With HSE03, we obtain for the (010) surface of TbH2O2Cl (P21/m) (5.4 Å film) (remark: not the ground state) a net moment of 1.00 μB/atom.
Calculations on a neutral vanadium-on-tellurium antisite (site 2 of 4) in WMo2VTe8 (Pmm2) (24-atom cell, from the pure elements) with r2SCAN+rVV10 yield a defect formation energy of 3.16 eV.